Computed values

| compound | system | method | remark | O-H bond length (charge state 0) [Å] | harmonic O-H stretch wavenumber (charge state 0) [cm-1] | anharmonic O-H stretch wavenumber (charge state 0) [cm-1] | harmonic O-D stretch wavenumber (charge state 0) [cm-1] | anharmonic O-D stretch wavenumber (charge state 0) [cm-1] |
|---|---|---|---|---|---|---|---|---|
| Si dangling bond backed by Si_2O, with added OH, in the interface region of HfSiO<sub>4</sub> on a Si(001) substrate | 0.6 Å inside the Si from interface 2, where its bottom (001) surface meets HfSiO<sub>4</sub> | r2SCAN meta-GGA | one site in one model; this method missed its lab check | 0.973 | 3501 | 3228 | 2549 | 2404 |